Calculated properties

With B2GP-PLYP-D3(BJ)//ωB97X-D3(BJ), we obtain for the gas-phase dissociative ionization e⁻ + MgEt(NH2) → MgEt⁺ + NH2 + 2 e⁻ (remark: not checked against measurements) a thermodynamic threshold (T = 0 K) of 9.92 eV.

With PBE0-D3(BJ)//ωB97X-D3(BJ), we obtain for the gas-phase dissociative electron attachment e⁻ + Ir(acac)(C4H6) → Ir(C4H6)⁻ + acac (acac: acetylacetonato, ligand: butadiene) (remark: not checked against measurements) a thermodynamic threshold (T = 0 K) of 4.06 eV.

With CCSD(T)//ωB97X-D3(BJ), we obtain for O⁻ production by DEA to gas-phase SiOI₂ with SiI₂ as the neutral fragment (remark: not checked against measurements) a thermodynamic threshold (T = 0 K) of 4.10 eV.

Calculations on the gas-phase dissociative ionization e⁻ + MoCl(NCMe) → MoCl⁺ + MeCN + 2 e⁻ (NCMe: acetonitrile) with ωB97M-V//ωB97X-D3(BJ) (remark: not checked against measurements; a ground state's spin is unsure) yield a thermodynamic threshold (T = 0 K) of 9.31 eV.

With CCSD(T)//ωB97X-D3(BJ), we obtain for the gas-phase dissociative electron attachment e⁻ + PtO3 → PtO2 + O⁻ (remark: not checked against measurements; some of this molecule's thresholds have a large triples correction) a thermodynamic threshold (T = 0 K) of 0.64 eV.

With PBE0-D3(BJ)//ωB97X-D3(BJ), we obtain for the gas-phase dissociative electron attachment e⁻ + BCl2(NEtMe) → BCl2⁻ + NEtMe (remark: not checked against measurements) a thermodynamic threshold (T = 0 K) of 3.99 eV.

With ωB97M-V//ωB97X-D3(BJ), we obtain for the gas-phase dissociative electron attachment e⁻ + Hdmamp → (CH3)2NCH2C(CH3)2⁻ + OH (parent molecule: 1-dimethylamino-2-methyl-2-propanol) (remark: not checked against measurements) a thermodynamic threshold (T = 0 K) of 3.93 eV.

With B2GP-PLYP-D3(BJ)//ωB97X-D3(BJ), we obtain for the gas-phase dissociative electron attachment e⁻ + SH(OiPr) → S(OiPr)⁻ + H (remark: not checked against measurements) a thermodynamic threshold (T = 0 K) of 1.54 eV.

With B2GP-PLYP-D3(BJ)//ωB97X-D3(BJ), we obtain for dissociative electron attachment to gas-phase HfF₄(OH₂) giving HfF₃(OH₂)⁻ (a weakly bound complex of fragments) + F (remark: not checked against measurements) a thermodynamic threshold (T = 0 K) of 6.13 eV.

With r2SCAN-D4//ωB97X-D3(BJ), we obtain for the gas-phase ion-pair formation e⁻ + AlH(SiMe3) → Al(SiMe3)⁺ + H⁻ + e⁻ (remark: not checked against measurements) a thermodynamic threshold (T = 0 K) of 8.23 eV.

Calculations on the gas-phase dissociative ionization e⁻ + ZnMe(NEt2) → Zn(NEt2)⁺ + CH3 + 2 e⁻ with ωB97M-V//ωB97X-D3(BJ) (remark: not checked against measurements) yield a thermodynamic threshold (T = 0 K) of 10.41 eV.

With ωB97M-V//ωB97X-D3(BJ), we obtain for the gas-phase dissociative electron attachment e⁻ + MeSH → SMe + H⁻ (parent molecule: methanethiol) (remark: not checked against measurements) a thermodynamic threshold (T = 0 K) of 2.90 eV.

Calculations on I⁻ production by DEA to gas-phase CBr₃I with CBr₃ as the neutral fragment with CCSD(T)//ωB97X-D3(BJ) (remark: not checked against measurements) yield a thermodynamic threshold (T = 0 K) of -1.29 eV.

Calculations on the gas-phase dissociative ionization e⁻ + HfCpF2 → HfF2⁺ + Cp + 2 e⁻ with B2GP-PLYP-D3(BJ)//ωB97X-D3(BJ) (remark: not checked against measurements) yield a thermodynamic threshold (T = 0 K) of 12.12 eV.

With PBE0-D3(BJ)//ωB97X-D3(BJ), we obtain for dissociative ionization of gas-phase CoFCl₂ by electron impact to give CoFCl⁺ + Cl + 2e⁻ (remark: not checked against measurements) a thermodynamic threshold (T = 0 K) of 12.66 eV.

With CCSD(T)//ωB97X-D3(BJ), we obtain for the gas-phase ion-pair formation e⁻ + SiOClBr → SiOBr⁺ + Cl⁻ + e⁻ (remark: not checked against measurements) a thermodynamic threshold (T = 0 K) of 9.72 eV.

Calculations on the InCl(OH)⁺ + OH + 2e⁻ channel in electron ionization of gas-phase InCl(OH)₂ with CCSD(T)//ωB97X-D3(BJ) (remark: not checked against measurements) yield a thermodynamic threshold (T = 0 K) of 11.51 eV.

Calculations on the gas-phase dissociative electron attachment e⁻ + SnMe3(OH) → SnMe3⁻ + OH with B2GP-PLYP-D3(BJ)//ωB97X-D3(BJ) (remark: not checked against measurements) yield a thermodynamic threshold (T = 0 K) of 2.51 eV.

Calculations on dissociative ionization of gas-phase WOI₂ by electron impact to give WOI⁺ + I + 2e⁻ with r2SCAN-D4//ωB97X-D3(BJ) (remark: not checked against measurements) yield a thermodynamic threshold (T = 0 K) of 11.54 eV.

Calculations on dissociative ionization of gas-phase RuHF₃ by electron impact to give RuF₃⁺ + H + 2e⁻ with B2GP-PLYP-D3(BJ)//ωB97X-D3(BJ) (remark: not checked against measurements; a ground state's spin is unsure) yield a thermodynamic threshold (T = 0 K) of 12.82 eV.

With r2SCAN-D4//ωB97X-D3(BJ), we obtain for the gas-phase dissociative electron attachment e⁻ + NHtBu → tBu + NH⁻ (parent molecule: tert-butylaminyl radical) (remark: not checked against measurements) a thermodynamic threshold (T = 0 K) of 2.81 eV.

Calculations on the gas-phase dissociative ionization e⁻ + C3F8 → i-C3F7⁺ + F + 2 e⁻ (parent molecule: octafluoropropane) with ωB97M-V//ωB97X-D3(BJ) yield a thermodynamic threshold (T = 0 K) of 14.92 eV.

Calculations on the gas-phase dissociative ionization e⁻ + AlCl2(NEt2) → AlCl(NEt2)⁺ + Cl + 2 e⁻ with r2SCAN-D4//ωB97X-D3(BJ) (remark: not checked against measurements) yield a thermodynamic threshold (T = 0 K) of 11.50 eV.

With r2SCAN-D4//ωB97X-D3(BJ), we obtain for the appearance of O⁺ from gaseous MoO₂Cl₂(AsH₃) under electron impact (co-products: MoOCl₂(AsH₃) + 2 e⁻) (remark: not checked against measurements; a ground state's spin is unsure) a thermodynamic threshold (T = 0 K) of 19.70 eV.

With B2GP-PLYP-D3(BJ)//ωB97X-D3(BJ), we obtain for dissociative ionization of gas-phase GaFCl by electron impact to give GaF⁺ + Cl + 2e⁻ (remark: not checked against measurements) a thermodynamic threshold (T = 0 K) of 12.36 eV.

With PBE0-D3(BJ)//ωB97X-D3(BJ), we obtain for the gas-phase ion-pair formation e⁻ + Ru(O)H → RuH⁺ + O⁻ + e⁻ (remark: not checked against measurements; a ground state's spin is unsure) a thermodynamic threshold (T = 0 K) of 11.69 eV.

Calculations on the gas-phase dissociative ionization e⁻ + HfCpMe3 → HfMe3 + Cp⁺ + 2 e⁻ with ωB97M-V//ωB97X-D3(BJ) (remark: not checked against measurements) yield a thermodynamic threshold (T = 0 K) of 13.11 eV.

With PBE0-D3(BJ)//ωB97X-D3(BJ), we obtain for dissociative electron attachment to gas-phase C₂H₂ yielding C₂H⁻ + H (parent molecule: acetylene) (remark: not checked against measurements) a thermodynamic threshold (T = 0 K) of 2.70 eV.

With PBE0-D3(BJ)//ωB97X-D3(BJ), we obtain for the gas-phase ion-pair dissociation e⁻ + RuHF → RuF⁺ + H⁻ + e⁻ (remark: not checked against measurements; a ground state's spin is unsure) a thermodynamic threshold (T = 0 K) of 10.30 eV.

Calculations on the gas-phase ion-pair formation e⁻ + NsBu2 → CH3CH2CH(CH3)N⁺ (rearranged) + CH3CHCH2CH3⁻ + e⁻ (parent molecule: di-sec-butylaminyl radical) with r2SCAN-D4//ωB97X-D3(BJ) (remark: not checked against measurements) yield a thermodynamic threshold (T = 0 K) of 9.32 eV.

With ωB97M-V//ωB97X-D3(BJ), we obtain for the appearance of Cl⁺ from gaseous SiClI under electron impact (co-products: SiI + 2 e⁻) (remark: not checked against measurements) a thermodynamic threshold (T = 0 K) of 17.38 eV.

Calculations on the appearance of Cl⁺ from gaseous MgFCl under electron impact (co-products: MgF + 2 e⁻) with CCSD(T)//ωB97X-D3(BJ) (remark: not checked against measurements) yield a thermodynamic threshold (T = 0 K) of 17.64 eV.